{"formula": "MnCr2O7", "sg": "R-3", "xc": "r2SCAN+U", "formation enthalpy [eV atom⁻¹]": -1.8}
{"formula": "Ag3Au5S4", "sg": "P1", "xc": "HSE06", "theoretical electronic band gap [eV]": 1.7}
{"formula": "1T-hafnium(IV) selenide", "xc": "r2SCAN+D4", "density ρ [g/cm3]": 7.24, "energy relative to the most stable decomposition products [meV/atom]": -222, "experiment": "density = 7.46 g/cm³"}
{"formula": "NaMnAlAs2", "sg": "I-4m2", "xc": "r2SCAN", "density ρ [g/cm3]": 3.86, "cohesive energy per atom [eV atom⁻¹]": 3.29}
{"formula": "Y2Ta3Si4", "sg": "P21/c", "xc": "PBE", "formation enthalpy [eV atom⁻¹]": -0.8}
{"formula": "BSe", "sg": "R-3m", "xc": "r2SCAN+rVV10", "cell volume per atom [A^3/atom]": 16}
{"formula": "silver hexachloroplatinate(IV) (Ag2PtCl6)", "sg": "Fm-3m", "xc": "HSE06", "theoretical E_g (direct) [eV]": 2.69}
{"formula": "Rh9Te", "sg": "P4/nmm", "case": "without spin polarization", "xc": "PBE", "formation enthalpy [eV atom⁻¹]": 0.0}
{"formula": "calcium fluorotitanate (CaTiF6)", "sg": "Imma", "xc": "HSE06", "theoretical E_g (direct) [eV]": 5.02}
{"formula": "YPd2(110) surface", "sg": "Imma", "xc": "r2SCAN", "surface formation energy [J m-2]": 1.3}
{"formula": "TlInCl2", "sg": "R-3m", "xc": "DD-RSH-CAM with spin-orbit coupling", "theoretical difference between the lowest direct and fundamental band gaps (E_dir − E_g) in DD-RSH-CAM [eV]": 0.02}
{"formula": "KTiCl3", "sg": "C2/m", "xc": "r2SCAN+U", "density ρ [g/cm3]": 2.43, "energy relative to the most stable decomposition products [meV/atom]": -10}
{"formula": "barium carbonate (BaCO3)", "sg": "R3m", "case": "without spin polarization", "xc": "r2SCAN", "formation enthalpy [eV atom⁻¹]": -2.4, "experiment": "BaCO3 (witherite, Pnma): formation enthalpy = -1216.3 kJ/mol (298 K)"}
{"formula": "Cs4FeS2I2", "sg": "Immm", "xc": "r2SCAN", "cell volume per atom [A^3/atom]": 43}
{"formula": "NiPtTe2", "sg": "R3m", "xc": "r2SCAN", "incompressibility [GPa]": 51}
{"formula": "K4Ag2Te3", "sg": "Cmcm", "xc": "r2SCAN", "formation enthalpy [eV atom⁻¹]": -0.8}